PET-OMAD-S (machine-learned potential) run on In₂GaAlP₄ (P4̄m2) finished: bulk modulus B = 72 GPa
PBEsol run on Rb₂SrCd₂S₄ (C2/m) finished: bulk modulus B = 26 GPa